CoFr2Se2 (Ibam, #72) by r2SCAN+rVV10 => hole mass (along c) 3.0 m_e, hole mass (along b) 3.5 m_e, hole mass (along a) 8.2 m_e
Ir4Sc3Y (P4/mmm, #123) by DFT-r2SCAN => mean Bader basin volume (Y) 12.8 Å³, mean Bader basin volume (Sc) 9.7 Å³, mean Bader basin volume (Ir) 24.4 Å³
Sr3Pd3Sn (Cmcm) by DFT-r2SCAN => permittivity at 633 nm (ε1) -4.2, permittivity at 633 nm (ε2) 10
C34H22N4O8 (P-1, #2) by r2SCAN+rVV10 => electron density of states mass 11 m_e, effective density of conduction states at 300 K 9.1e+20 per cm³, distance to the next conduction band 0.05 eV, hole mass 17 m_e, hole density of states mass 9.2 m_e, effective density of valence states at 300 K 7e+20 per cm³
Rh2NiV (R-3m, #166) by DFT-r2SCAN => volume 12.8 Å³ per atom
C15H13N3O5 (P-1, #2) by r2SCAN+rVV10 => mean Bader charge (C) 0.23 e, mean Bader charge (H) 0.19 e, mean Bader charge (O) -0.94 e, mean Bader charge (N) -0.44 e
C24H10Cl4N2 (C2/c) by r2SCAN+rVV10 => mean Bader basin volume (C) 9.8 Å³, mean Bader basin volume (H) 6.7 Å³, mean Bader basin volume (N) 22.4 Å³, mean Bader basin volume (Cl) 27.9 Å³
Al5GaZr2 (Pbam, #55) by DFT-r2SCAN => nearest neighbours (Al–Al) 2.87 Å, nearest neighbours (Zr–Ga) 2.87 Å